Simulation summary

GaAl3B5 [P-3m1] was studied in DFT (r2SCAN), where its crystal density equals 3.81 g/cm3, its decomposition energy ΔEd (compound minus competing phases) equals 46 meV per atom, its E_coh equals 4.96 eV/atom and its DOS at EF equals 0.16 per eV per atom. Within DFT (r2SCAN), Co3SbTe3Se2 [P2_1] is found to have a crystal density of 7.67 g/cm3, a decomposition energy ΔEd (compound minus competing phases) of 24 meV per atom, an E_coh of 3.39 eV/atom and a DOS at EF of 0.25 per eV per atom. Within DFT (r2SCAN), ScZrHgB3 [P-3m1] is found to have a crystal density of 7.81 g/cm3, a decomposition energy ΔEd (compound minus competing phases) of 38 meV per atom, an E_coh of 5.61 eV/atom and a DOS at EF of 0.43 per eV per atom. lanthanum stannate [Fd-3m] was studied in r²SCAN+rVV10, where its crystal density equals 6.80 g/cm3, its decomposition energy ΔEd (compound minus competing phases) equals -120 meV per atom and its E_coh equals 6.10 eV/atom. rock salt aluminum nitride was studied in r²SCAN+rVV10, where its crystal density equals 4.17 g/cm3, its decomposition energy ΔEd (compound minus competing phases) equals 145 meV per atom and its E_coh equals 5.81 eV/atom. As measured, AlN (P63mc) has a density of 3.23 g/cm³ (typical polycrystalline ceramic) and a cohesive energy of 267 kcal/mol (four-coordinate structure). Within r²SCAN+rVV10, Ge5O(AsO4)6 [R-3] is found to have a crystal density of 4.03 g/cm3, a decomposition energy ΔEd (compound minus competing phases) of 29 meV per atom and an E_coh of 4.56 eV/atom. K7BaSbTe3 [Immm] was studied in r²SCAN+rVV10, where its crystal density equals 2.79 g/cm3, its decomposition energy ΔEd (compound minus competing phases) equals 31 meV per atom and its E_coh equals 2.71 eV/atom. Within DFT (r2SCAN), IrPd2TlAl2 [P4/nmm] is found to have a crystal density of 10.63 g/cm3, a decomposition energy ΔEd (compound minus competing phases) of 68 meV per atom, an E_coh of 4.79 eV/atom and a DOS at EF of 0.27 per eV per atom. La5CeTaN8 [Immm] was studied in DFT (r2SCAN), where its crystal density equals 7.06 g/cm3 and its E_coh equals 6.11 eV/atom. Within DFT (PBEsol), TiVSi [P-62m] is found to have a crystal density of 4.98 g/cm3, a decomposition energy ΔEd (compound minus competing phases) of 79 meV per atom and a DOS at EF of 1.06 per eV per atom. Within r²SCAN+rVV10, BaSr2La2ThTe6 [P-4m2] is found to have a crystal density of 6.24 g/cm3, a decomposition energy ΔEd (compound minus competing phases) of 98 meV per atom, an E_coh of 4.76 eV/atom and a DOS at EF of 0.50 per eV per atom. Within r²SCAN+rVV10, Ir2As2TeSe [P2_1] is found to have a crystal density of 10.95 g/cm3, a decomposition energy ΔEd (compound minus competing phases) of 32 meV per atom and an E_coh of 4.93 eV/atom. Within DFT (PBEsol), Zr2VAl3 [R-3m] is found to have a crystal density of 5.02 g/cm3, a decomposition energy ΔEd (compound minus competing phases) of 27 meV per atom and a DOS at EF of 0.41 per eV per atom. Within DFT (r2SCAN), Sm2ScAu3Sb4 [I-42d] is found to have a crystal density of 9.77 g/cm3 and a decomposition energy ΔEd (compound minus competing phases) of 31 meV per atom. pyrochlore dysprosium titanate was studied in DFT (r2SCAN), where its crystal density equals 6.90 g/cm3. In the lab, it shows a density of 6870 kg/m³. Within DFT (r2SCAN), Ag2GaO4 [I4_1/amd] is found to have a crystal density of 6.33 g/cm3, a decomposition energy ΔEd (compound minus competing phases) of 182 meV per atom, an E_coh of 3.53 eV/atom and a DOS at EF of 0.39 per eV per atom. Within DFT (r2SCAN), Gd3MgHO5 [Cmc21] is found to have a crystal density of 6.73 g/cm3, a decomposition energy ΔEd (compound minus competing phases) of 96 meV per atom and an E_coh of 6.11 eV/atom. Within DFT (r2SCAN), Be20PoS19 [I-4] is found to have a crystal density of 2.78 g/cm3, a decomposition energy ΔEd (compound minus competing phases) of 30 meV per atom and an E_coh of 4.49 eV/atom. Ba3LaHf2Zr2O12 [R-3] was studied in DFT (r2SCAN), where its crystal density equals 7.34 g/cm3, its decomposition energy ΔEd (compound minus competing phases) equals 58 meV per atom, its E_coh equals 6.98 eV/atom and its DOS at EF equals 0.21 per eV per atom. Co5Ga4Ge [P2_12_12_1] was studied in DFT (r2SCAN), where its crystal density equals 8.77 g/cm3, its decomposition energy ΔEd (compound minus competing phases) equals 54 meV per atom, its E_coh equals 4.00 eV/atom and its DOS at EF equals 0.51 per eV per atom. Within DFT (r2SCAN), MnAl2O5 [Cmcm] is found to have a crystal density of 4.02 g/cm3, a decomposition energy ΔEd (compound minus competing phases) of 50 meV per atom and an E_coh of 5.85 eV/atom. InGaAl2Sb4 [I-4] was studied in DFT (r2SCAN), where its crystal density equals 4.92 g/cm3 and its E_coh equals 3.07 eV/atom. CaY2ThTe6 [P-31m] was studied in r²SCAN+rVV10, where its crystal density equals 5.60 g/cm3, its decomposition energy ΔEd (compound minus competing phases) equals 56 meV per atom and its E_coh equals 4.83 eV/atom. Within DFT (r2SCAN), ZrFe4P12 [Im-3] is found to have a crystal density of 4.95 g/cm3, a decomposition energy ΔEd (compound minus competing phases) of 68 meV per atom, an E_coh of 4.28 eV/atom and a DOS at EF of 0.07 per eV per atom.